DFT results

According to DFT-PBEsol, Ti$_{2}$Zr (space group P6/mmm) has an electronic DOS in a window of about ±0.4 eV centered on the Fermi energy of 1.140 states/eV per atom. According to DFT-r2SCAN, the point defect B$_{i}$ (q = 0) in AlTlNi$_{6}$N$_{2}$ (space group P4/mmm) (40-atom simulation cell) has an electronic DOS in a window of about ±0.4 eV centered on the Fermi energy of 0.418 states/eV per atom. According to DFT-PBE, the point defect Vac$_{Zr}$ (q = 0) in TiZrHfN$_{3}$ (space group P3m1) (24-atom simulation cell) has an electronic DOS in a window of about ±0.4 eV centered on the Fermi energy of 0.316 states/eV per atom. At the PW91 level, the point defect Nb$_{Hf}$ in FeB-type HfSi (space group Pnma) (with 25% niobium) shows an electronic DOS in a window of about ±0.4 eV centered on the Fermi energy of 0.368 states/eV per atom.